Compound  Case  Theory  Remark  Result
CH$_{2}$CHO(ads) → CHCHO(ads) + H(ads) on the Mo(321) surface  -  optB88-vdW//rev-vdW-DF2  not checked against measurements  surface reaction energy ΔE, each adsorbate in its own cell -0.47 eV
Zn(C$_{2}$H$_{5}$)(hfac)* → Zn(C$_{2}$H$_{5}$)* + hfac* on the Cu(111) surface  hfac: hexafluoroacetylacetonate  optB88-vdW//rev-vdW-DF2  this method puts whole depositions too far uphill  surface reaction energy ΔE, each adsorbate in its own cell 0.35 eV
pristine Ru(0001)  reaction Hf(OiPr)4 → C12H27HfO4* + H* (by C-H scission; Hf(OiPr)4 = tetraisopropoxohafnium) at a full inhibitor layer of butanethiol (bound by BuSH → C4H9S* + ½ H2; 5.7 per nm²), less one molecule per cell,, 1.57 nm² cell  r2SCAN+rVV10  not checked against measurements  energy of the adsorbed products relative to the separated reactants -0.30 eV
scission of surface-bound (CH3)2NNH2 into surface-bound N(CH3)2 and NH2 on the N/Ti termination of TiN(100)  -  rev-vdW-DF2  not checked against measurements  surface reaction energy ΔE, each adsorbate in its own cell -1.31 eV
AlFI$_{2}$* → AlI$_{2}$* + F* on the Al-terminated Al$_{3}$Ti(110) surface  -  r2SCAN+rVV10//rev-vdW-DF2  this method puts whole depositions too far uphill  surface reaction energy ΔE, each adsorbate in its own cell 0.40 eV
surface dissociation step CHCNCH* + * → CHCNC* + H* on Al/Ir-terminated IrAl(110)  -  RPBE//rev-vdW-DF2  not checked against measurements  surface reaction energy ΔE, each adsorbate in its own cell 0.13 eV
the reaction Ir(C2H4)(Cp)* → Ir(C2H4)* + (Cp)* on Si-terminated IrSi(011) (axes b < a < c)  -  RPBE//rev-vdW-DF2  this method puts whole depositions too far uphill  surface reaction energy ΔE, each adsorbate in its own cell -0.16 eV
reaction HMe-amd* → Me-amd* + H* on Ni-terminated δ-Ni2Si(100) (axes b < a < c)  HMe-amd: N,N'-dimethylacetamidine, Me-amd: N,N'-dimethylacetamidinate  RPBE//rev-vdW-DF2  not checked against measurements  surface reaction energy ΔE, each adsorbate in its own cell 0.09 eV